First-principles data

1. CrVO4 (P2/c): r²SCAN+U density 4.81 g/cm³
2. Na3Cr2US6 (C2/m): DFT-r2SCAN mean Bader basin volume (Na) 9.1 Å³, mean Bader basin volume (Cr) 10.6 Å³, mean Bader basin volume (U) 19.4 Å³, mean Bader basin volume (S) 28.4 Å³
3. Pd6VMg (#123): DFT-r2SCAN mean spins with what they induce (V) 0.92 μB
4. IrCo2Ti6 (#71): DFT-r2SCAN electrons per atom (filled shells, Ti 3d) 2.9, band centre from the Fermi level (filled shells, Ti 3d) -1.78 eV, electrons per atom (filled shells, Co 3d) 7.9, band centre from the Fermi level (filled shells, Co 3d) -2.24 eV, electrons per atom (filled shells, Ir 5d) 7.9, band centre from the Fermi level (filled shells, Ir 5d) -3.57 eV